We ran r2SCAN with spin–orbit coupling on Ag2HgSiO4 in Fmm2 (remark: The undoped crystal's own electrons and holes change the coefficient by 10 μV/K or more up to 10²⁰ per cm³ at 300 K, up to 10²¹ at 600 K and up to 10²¹ at 900 K, and the second set's often at heavier doping and lower temperature too. Those values, of which some even have their sign reversed, hang on the gap, and on giving electrons and holes the same relaxation time. r2SCAN usually makes a gap too narrow. HSE06 gives these bands a gap of 1.09 eV) and found that its intrinsic σ/τ along c at room temperature is 0.59 ×10¹⁸ per Ω m s, its intrinsic σ/τ along c at 600 K is 2.4 ×10¹⁸ per Ω m s and its intrinsic σ/τ along c at 900 K is 5.1 ×10¹⁸ per Ω m s. When monoclinic IrBiP in P21/c is calculated with HSE06 with spin–orbit coupling, the σ3/τ (undoped, 300 K) is 0.00027 ×10¹⁸ per Ω m s, the σ3/τ (undoped, 600 K) is 0.064 ×10¹⁸ per Ω m s and the σ3/τ (undoped, 900 K) is 0.52 ×10¹⁸ per Ω m s.